Computed values

With B3LYP-D4/C-PCM with no outer waters, we obtain for [Pt(C₂H₃O₂)₂(H₂O)₂](aq) (square planar, singlet, ligand bound by 2 carboxyl O; ligand, in any protonation state: acetate) a Pt–O(carboxyl) bond length of 2.021 Å and a r(Pt–O_water) of 2.060 Å.